Computed values

## CoTl8O (R-3m)
DFT-r2SCAN results
average volume per atom: 26 Å3/atom